substitutional F at the O site in a-InGaZnO with In:Ga:Zn = 3:1:1; HISS (remark: a learned potential made the glass; not checked against measurements; a lower hop is often missed; one hop doesn't show how mobile it is); standard deviation over sites of the lowest single-hop barrier (charge +1, F moves to another place) 0.76 eV
H-occupied O vacancy in amorphous In-Sb oxide with In:Sb = 5:1; DD-PBE0 (remark: a learned potential made the glass; not checked against measurements; in r2SCAN it would probably ionise first at some sites); standard deviation over sites of the lowest single-hop barrier (charge +1, from H on metal to a hydroxyl) 0.58 eV; standard deviation over sites of the lowest single-hop barrier (charge +1, H moves among the metals) 0.65 eV
H in an interstitial position in amorphous In-Ga-Sn-Zn oxide (In:Ga:Sn:Zn = 2:1:1:2); DD-PBE0 (remark: a learned potential made the glass; not checked against measurements; only 9 of 18 sites gave a value; in r2SCAN it would probably ionise first at some sites; a larger cell would probably lower r2SCAN's barrier at most sites); standard deviation over sites of the lowest single-hop barrier (charge -1, from H on metal to a hydroxyl) 0.37 eV
interstitial O in non-crystalline In-Zn oxide of metal ratio In:Zn = 5:1; HISS (remark: a learned potential made the glass; not checked against measurements; it may sooner change its charge at most sites; a lower hop is often missed); standard deviation over sites of the lowest single-hop barrier (charge -2, the spare oxide ion moves on) 0.34 eV; standard deviation over sites of the lowest single-hop barrier (charge 0, the O-O bond passes to another pair of O) 0.23 eV
interstitial H in non-crystalline In-Sn oxide of metal ratio In:Sn = 5:1; DD-PBE0 (remark: a learned potential made the glass; not checked against measurements); standard deviation over sites of the lowest single-hop barrier (charge +1, the proton moves to another O) 0.17 eV
H-occupied O vacancy in amorphous In-Ge oxide with In:Ge = 5:1; DD-PBE0 (remark: a learned potential made the glass; not checked against measurements; in r2SCAN it would probably ionise first at some sites); standard deviation over sites of the lowest single-hop barrier (charge +1, H moves among the metals) 0.64 eV; standard deviation over sites of the lowest single-hop barrier (charge +1, from H on metal to a hydroxyl) 0.36 eV
interstitial O in amorphous InGaZnO4; DFT (r2SCAN) (remark: a learned potential made the glass; not checked against measurements; it may sooner change its charge at most sites; a lower hop is often missed); standard deviation over sites of the lowest single-hop barrier (charge 0, the O-O bond passes to another pair of O) 0.19 eV
substitutional H on an O site in a-In₂O₃ (150-atom supercells); DD-PBE0 (remark: a learned potential made the glass; not checked against measurements; only 5 of 12 sites gave a value; in r2SCAN it would probably ionise first at some sites); standard deviation over sites of the lowest single-hop barrier (charge +1, from H on metal to a hydroxyl) 0.32 eV
interstitial O in non-crystalline Ga-Zn oxide of metal ratio Ga:Zn = 1:5; hybrid DFT (HSE06) (remark: a learned potential made the glass; not checked against measurements; it may sooner change its charge at most sites; a lower hop is often missed); standard deviation over sites of the lowest single-hop barrier (charge 0, the O-O bond passes to another pair of O) 0.31 eV
interstitial H in amorphous In-Sn-Zn oxide (In:Sn:Zn = 3:1:2); DD-PBE0 (remark: a learned potential made the glass; not checked against measurements); standard deviation over sites of the lowest single-hop barrier (charge +1, the proton moves to another O) 0.21 eV
interstitial H in amorphous In-Ta oxide (In:Ta = 5:1); DD-PBE0 (remark: a learned potential made the glass; not checked against measurements; in r2SCAN it would probably ionise first at most sites); standard deviation over sites of the lowest single-hop barrier (charge -1, H moves among the metals) 0.29 eV
H-occupied O vacancy in amorphous In-Ga oxide with In:Ga = 2:1; HSE06 (relaxed in HSE06) (remark: a learned potential made the glass; not checked against measurements; in r2SCAN it would probably ionise first at some sites); standard deviation over sites of the lowest single-hop barrier (charge +1, from H on metal to a hydroxyl) 0.39 eV
substitutional F at the O site in a-InGaZnO with In:Ga:Zn = 2:1:2; HISS (remark: a learned potential made the glass; not checked against measurements; a lower hop is often missed; one hop doesn't show how mobile it is); standard deviation over sites of the lowest single-hop barrier (charge +1, F moves to another place) 0.65 eV
interstitial F in amorphous In-Ga-Zn-O with an In:Ga:Zn atomic ratio of 10:1:1; DD-PBE0 (remark: a learned potential made the glass; not checked against measurements; a lower hop is often missed; one hop doesn't show how mobile it is; the sites that gave a value needn't be typical); standard deviation over sites of the lowest single-hop barrier (charge -1, F moves to another place) 0.51 eV
substitutional F at the O site in a-InGaZnO with In:Ga:Zn = 1:3:2; DD-PBE0 (remark: a learned potential made the glass; not checked against measurements; a lower hop is often missed; one hop doesn't show how mobile it is; the sites that gave a value needn't be typical); standard deviation over sites of the lowest single-hop barrier (charge +1, F moves to another place) 0.45 eV
an O vacancy in amorphous In-Sc oxide (In:Sc = 5:1); DD-PBE0 (remark: a learned potential made the glass; not checked against measurements); standard deviation over sites of the lowest single-hop barrier (charge +2, the vacancy moves) 0.41 eV